Simulation summary

[PBE0-D3(BJ) on r2SCAN+rVV10 geometries] a-GeSe, reaction Ge-Se + H2 → Ge-H + H-Se of one molecule with one Ge-Se bond, a single 2.4 Å bond, picked for its low product energy, between the attacked Ge (bound to 4 Se) and the leaving Se (bound to 2 Ge, bond angle 94°) (remark: not checked against measurements; a learned potential made the glass): energy of the molecule beside the bond before it reacts (relative to the free gas and the empty glass) = 0.09 eV
[r2SCAN+rVV10] hydrogenated amorphous silicon, with 10% H (modelled as H12Si108), reaction Si-Si + HCl → Si-Cl + H-Si of one molecule with one Si-Si bond, at one 2.41 Å bond picked as typical, with the attacked Si bonded to 4 Si, and the leaving Si to 4 Si at angles of 90°, 107° and 118° to the bond (remark: not checked against measurements; a learned potential made the glass; some cells of the glass have a lower form): energy of the molecule beside the bond before it reacts (relative to the free gas and the empty glass) = 0.33 eV
[PBE0-D3(BJ) on r2SCAN+rVV10 geometries] a-InGaZnO₄, reaction Zn-O + CH3OH → Zn-OCH3 + H-O of one molecule with one Zn-O bond, at a representative 1.99 Å Zn–O bond, attacked Zn coordinated by 5 O, leaving O by 3 Zn and 1 Ga at 101°, 105° and 132° to the bond (remark: not checked against measurements; a learned potential made the glass; other bonds change too; the search is unsure in glasses with a metal): energy of the molecule beside the bond before it reacts (relative to the free gas and the empty glass) = 3.51 eV
[r2SCAN on r2SCAN+rVV10 geometries] amorphous SiOCN with 11% H (modelled as Si40O40N18C10H14), reaction Si-C + HCl → Si-Cl + H-C of one molecule with one Si-C bond, at one 1.98 Å bond picked for a low product, with the attacked Si bonded to 2 O, 1 N and 1 C, and the leaving C to 2 H and 2 Si at angles of 97°, 109° and 140° to the bond (remark: not checked against measurements; the glass is a bond-switching model): energy of the molecule beside the bond before it reacts (relative to the free gas and the empty glass) = -0.30 eV